First-principles data

We ran HSE06 on O-deficient, Ca-doped monoclinic Hf₀.₂₅Zr₀.₇₅O₂ (P21/c), 3.12% of cation sites holding Ca and 1.56% of O sites empty for charge neutrality (stress-free, one quasi-random Zr24Hf7CaO63 cell) (remark: not checked against measurements) and found that its ε∞ (mean) is 4.39.